First-principles data

O3-NaScO₂ (R3̄m, no. 166)
functional: r²SCAN
energy of formation: -3.1 eV per atom

TlLa3O6 (R-3)
functional: r²SCAN
energy of formation: -3.0 eV per atom

Ba₂ZrNbO₆ (R3, no. 146)
functional: r²SCAN
bulk modulus: 128 GPa

PtSnGe (P2₁, no. 4)
functional: r²SCAN
net moment: 0.0 μB per atom

PbCdTeO6 (P321), neutral O vacancy
functional: r²SCAN
change of the net moment by a vacancy: 0.00 μB

Mo3Ir (Pm-3n), slab: large
functional: RPBE
remark: −1.79 eV on another face
adsorption energy of N by RPBE: -1.56 eV

Mg₂Zr₃N₅ (C2/m, no. 12)
functional: OFR2
volume: 11 Å³ per atom

CsAsSe2 (P21/c)
functional: r²SCAN
shear modulus: 7 GPa
Young's modulus: 17 GPa

Cu₂Cd₅InS₈ (Pm, no. 6)
functional: r²SCAN
remark: the magnetic order is undecided
largest atomic moment: 0.16 μB
magnetisation: 0.02 T
size of the spin polarisation at Fermi level: 38 %
lead of parallel spins over the best other order: 2 meV per magnetic atom

KB₄CN₃ (Cmcm, no. 63), neutral nitrogen vacancy, at the N-rich extreme
functional: r²SCAN
defect formation energy: 7.2 eV

Cd₄(SH)S₃Cl(001) slab (P2₁/m, no. 11)
functional: r2SCAN+rVV10
semilocal ionisation energy: 6.18 eV
semilocal electron affinity: 4.19 eV

LaY2Ge2Te (Pmmn)
functional: r²SCAN
volume: 27 Å³ per atom